compound, space group, case, functional, energy relative to the unstrained cell [meV/atom], "uniaxial stress, positive in tension [GPa]"
WMoTe4, "Cm, monoclinic", under uniaxial strain of +0.8% in the [010] direction, rev-vdW-DF2, 0.568, 0.882